Simulation summary

Formula & Method & Remark & Longest Mo-I bond length within the adsorbate [Å] \\
\hline
Mo(C$_{2}$H$_{5}$)I$_{3}$ adsorbate on Mo(110) & rev-vdW-DF2 & some starts fell apart, so it may be short-lived & 3.00 \\